jamesonite Pb₄FeSb₆S₁₄; HSE06; calculated band gap: 1.88 eV